Computed values

formula, system, method, remark, decadic logarithm of the barrier-crossing rate constant in s⁻¹ from the adsorbed state at 25 °C, decadic logarithm of the barrier-crossing rate constant in s⁻¹ from the adsorbed state at 250 °C
a-SiO2 (1.4 free OH nm⁻²), "etch step (*O)3SiF + HF(g) → (*O)2SiF2 + *OH (HF breaking the Si-O back bond, with a neighbouring group of the surface as the proton's relay), Si site, starting coordination 1 F (1.58 Å) + 3 O (1.63, 1.63, 1.65 Å), rupture of the 1.63 Å bond, lateral cell area 1.45 nm²", transition-state theory on r2SCAN+rVV10, "this method missed its lab check on barriers; one patch of a glass that a learned potential made; one site of one small amorphous model; other bonds change too; the surface is metastable, as it has a lower form", -14.2, -2.4